Simulation summary

At the LAK on r2SCAN geometries level, an In atom (bonded to 6 O at 2.12 to 2.37 Å) in amorphous oxide of In and Zn in the atomic ratio 2:1 (defect-free, quenched sample 2) (remark: such values missed their lab check, which had only other elements; a learned potential made the glass) shows a quadrupole coupling constant C_Q of ¹¹⁵In of 241 MHz. According to ωB97X-D3(BJ), the gas-phase reaction between IrH(CO)4 and SiH2 yielding the insertion product Ir(SiH3)(CO)4 has a reaction entropy change ΔS at 298 K and a pressure of 1 bar of -154.2 J/(mol K) and a zero-point energy difference (products minus reactants) of 15.2 kJ/mol. According to BEEF-vdW on rescaled rev-vdW-DF2 geometries, one fluorine atom incorporated on the cobalt sublattice of CoSi at 0.1 Å below the Co/Si-terminated (100) face (F relaxes off the site) (remark: the same calculation in rev-vdW-DF2 missed its lab check on pure metals; metastable, as the impurity lies lower away from the site) has a segregation energy relative to the equivalent site 4.3 Å below the surface (negative if this site is favored) of -3.94 eV. At the rev-vdW-DF2 level, CH3CH(CH3)NCCH2* dissociation into CH3CH(CH3)N* and CH2C* on the Al/Ni-terminated NiAl(110) surface (remark: this method missed its lab check) shows an activation barrier relative to the adsorbed reactant of 1.01 eV and an Ea,app (from the gas-phase reactant) of -0.84 eV. According to one-shot HSE06 on r2SCAN+rVV10 orbitals and geometries, a free-standing ZrO2 slab (parent phase: monoclinic P21/c, orientation: (-111), cation layers: 6) (bare, doped with 1 Ge for Zr per 44 Å² cell, dopants in the middle layers) (remark: not checked against measurements; the k-mesh can miss a band edge) has a mean IE of the two faces of 7.57 eV, an Eea averaged over the two sides of 2.67 eV and a theoretical VBM–CBM gap (counting any surface states) of 4.90 eV. According to PBEsol (partly with r2SCAN force constants) + T-matrix and Boltzmann transport, Y on Sn's site in rutile SnO2 [P42/mnm] (charge -1, no free-carrier scattering, averaged over directions) (remark: the same calculation in r2SCAN missed its lab check on dopants that give free carriers; the defect's scattering is probably a little low) has a threshold defect concentration (10% decrease in lattice thermal conductivity κ_lat, 300 K) of 6.6e+19 per cm³. At the DFT (r2SCAN) level, a Ga atom (bonded to 4 O; 3.11 Å from the defect) at an O vacancy (charge +2; the missing O was bonded to 1 In, 1 Ga and 2 Zn; nearest metals Zn at 1.8 Å, In at 2.3 Å, Zn at 2.5 Å, Zn at 3.0 Å and Ga at 3.1 Å) in amorphous In-Ga-Zn oxide (In:Ga:Zn = 1:1:2) (remark: such values missed their lab check; a learned potential made the glass; includes a lasting rearrangement of the glass; the sign means little, as η is near 1) shows a C_Q (e²qQ/h) of ⁷¹Ga of -19.9 MHz and an asymmetry parameter η of the electric field gradient tensor of 0.97. At the DFT (LDA) level, monoclinic (P21/c) Hf0.5Zr0.5O2 with Sr on 6.25% of the cation sites and compensating vacancies on 3.12% of the O sites (stress-free, one quasi-random Hf15Zr15Sr2O62 cell) shows an orientationally averaged static dielectric constant, clamped cell of 18.4, a smallest principal value of εr^S (static) of 15.3, an intermediate principal component of the static permittivity tensor (clamped) of 19.4 and a largest principal low-frequency dielectric constant, clamped (fixed strain) of 20.4.